Calculated properties

Within r2SCAN, Mn4Co4Ni (P-3m1) is found to have an average volume per atom of 12.3 Å³/atom. BeB2C2 (Pmmn) was studied in r2SCAN, where its average volume per atom equals 7.8 Å³/atom. Within r2SCANh, CrRuO4 (Cmmm) is found to have an average volume per atom of 10.1 Å³/atom. Within r2SCAN, ScWCu2C (P-1) is found to have an average volume per atom of 13.2 Å³/atom.